DFT results

We ran HSE06+D3 on an ultrathin sheet of In2 S1 Te1 [R3m, No. 160] (3 monolayers) (remark: doubtful) and found that its electron affinity (EA) is 5.17 eV.
We ran hybrid DFT (HSE06) on the (112̄0) Cl1 Cs1 F6 surface [R3̄, No. 148] (d_slab = 7.9 Å) and found that its electron affinity (EA) is 3.45 eV.
We ran DFT-PBEsol on a (0001) film of Ge3N4 (about 8 Å thick, with P for the outermost N) and found that its electron affinity (EA) is 4.79 eV.
When the (112̄0) Cl6 Mg1 Rb1 Rh1 surface [P312, No. 149] (d_slab = 9.4 Å) is calculated with TM, the electron affinity (EA) is 5.50 eV.